Formula, Space group, Case, Functional, Remark, Result
3C-silicon carbide, #216, "I substitutional on C (IC), BTE-RTA, T = 300 K, q = +3, n_def = 1e20 cm⁻³, carrier-phonon scattering not included", HSE06 (partly with r2SCAN force constants) + T-matrix and Boltzmann transport, "the same calculation in r2SCAN missed its lab check on dopants that give free carriers; the defect's scattering is probably a little low; may not be converged in the phonon mesh; from a small supercell, whose images affect the defect strongly", frequency below which phonons contribute 50% of κ_L 2.1 THz; phonon mean free path at 50% cumulative thermal conductivity 1100 nm
zincblende cadmium sulphide, #216, interstitial P (P_i), G0W0@r2SCAN + r2SCAN relaxation energies, a lower state may be missing; not converged with the cell's size; not checked against measurements, (−/0) CTL above the VBM 2.07 eV
Cu substituting for Al at the Σ3 (111)[1-10] symmetric tilt grain boundary in RuAl with the CsCl structure, -, "most stable site, solute coverage of 1 atom per 0.62 nm²", r²SCAN, -, distance from the Cu solute to the nearest Ru atom 2.64 Å; distance from the Cu solute to the nearest Al atom 3.12 Å; Bader charge of the copper solute 0.09 e; Hirshfeld-projected local moment on the Cu impurity atom 0.00 μ_B; V_Voronoi of the Cu solute 15.7 Å3
gaseous As(OH)⁺, -, "doublet, cation of: hydroxoarsenic", ωB97X-D3(BJ), -, As partial atomic charge (Hirshfeld) 0.88 e; OH group charge (Hirshfeld) 0.12 e; spin population (Hirshfeld) of the arsenic atom 0.91; spin population (Hirshfeld) of the hydroxido ligand 0.09
elementary step CCHCHC* → CHCHC* + C* on C54-TiSi2(131) with Si/Ti termination (indexed with a < b < c), -, -, harmonic transition-state theory on rev-vdW-DF2, "this method missed its lab check on barriers; the surface itself rearranges; the saddle has no imaginary mode on a rigid slab; the barrier may be too low, as DFT didn't follow the whole path", "log10 k_b (s⁻¹ per site, unit coverages) at 300 °C 3.2"
cyclo-C(CH2CH3)CH2CH2CHCH_ads at the Co(0001) surface, -, -, optB88-vdW//rev-vdW-DF2, the same calculation in rev-vdW-DF2 missed its lab check, reaction energy of formation from gaseous CH4 and gaseous H2 5.21 eV
a-InZnO (In:Zn = 1:1), -, "O atom (bonded to 3 In and 1 Zn; 2.63 Å from the defect) at interstitial H (charge -1; as H on metal; nearest metals In at 1.8 Å, Zn at 1.9 Å, In at 2.5 Å, In at 2.8 Å and Zn at 2.8 Å)", HSE06 on r2SCAN geometries, such values missed their lab check; a learned potential made the glass; usually not the lowest form at this charge, nuclear quadrupole coupling constant C_Q of ¹⁷O -1.98 MHz
self-trapped-hole peroxide center with net charge +2 in amorphous In-Ga mixed oxide ([In]:[Ga] = 3:1), -, "within a few angstroms of a valence-band-edge oxygen atom, originally with indium neighbors at 2.02, 2.05 and 2.10 Å, Fermi energy at the conduction band edge, with respect to the perfect film", r²SCAN, "a learned potential made the glass; not checked against measurements, and a related check on crystals missed; one site in one model", formation energy in charge state +2 2.49 eV
gas-phase formation of the bare Mo⁺ ion via e⁻ + Mo(NH2) → Mo⁺ + NH2 + 2e⁻, -, -, ωB97M-V//ωB97X-D3(BJ), not checked against measurements; a structure keeps a stray imaginary mode, thermochemical threshold E_th(0 K) 9.67 eV
amorphous HfO2 with 6.7 OH per 100 Å² of surface, -, "reaction O-H* + Hf(MeCp)2Me2 → O-Hf(MeCp)Me2* + MeCpH (Hf(MeCp)2Me2 = dimethylbis(methylcyclopentadienyl)hafnium) at a full inhibitor layer of (dimethylamino)trimethylsilane (bound by SiMe3(NMe2) + H* → SiC3H9* + C2H7N; 2.5 per nm²), less one molecule per cell,, in-plane cell area 1.19 nm², pressure of the gas 10 Pa", transition-state theory on HSE06-D3(BJ)//r2SCAN+rVV10, not checked against measurements; one patch of a glass that a learned potential made; with estimated vibrations, "log10(r_net / s⁻¹) per site at 150 °C, competing reactions neglected -20.3; log10(r_net / s⁻¹) per site at 250 °C, competing reactions neglected -16.8; log10(r_net / s⁻¹) per site at 350 °C, competing reactions neglected -14.5"
"methylated amorphous SiO2 as a model for SiOCH, with 2.8 Si–CH3 nm⁻² and 1.4 OH nm⁻²", -, "reaction O-H* + hexyne → O-(hexyne·H)* (hexyne = 3-hexyne), in-plane cell area 1.45 nm², pressure of the gas 10 Pa", transition-state theory on r2SCAN+rVV10, this method missed its lab check on sticking probabilities; one patch of a glass that a learned potential made; the slab may have a lower form, "log10(r_net / s⁻¹) per site at 150 °C, competing reactions neglected -15.4; log10(r_net / s⁻¹) per site at 250 °C, competing reactions neglected -12.6; log10(r_net / s⁻¹) per site at 350 °C, competing reactions neglected -10.7; log10(r_net / s⁻¹) per site at 450 °C, competing reactions neglected -9.3"
Cu interstitial in a-HfO2, -, "q = -1 e, Fermi level in mid-gap, arithmetic mean over the global-minimum sites of the cells", HSE06 on r2SCAN geometries, not checked against measurements; a learned potential made the glass; charge or spin leaves the guest in some cells; the glass settled further in some cells, E_sol (ref. free Cu atom) 0.46 eV